Simulation summary

r2SCAN predicts that the (213̄1) twin boundary in hcp Ru with H solute (most stable interstitial site, solute coverage of 1 atom per 0.93 nm²) (remark: this method missed its lab check) has an E_seg relative to an interstitial site in bulk Ru (negative if bound) of -0.42 eV.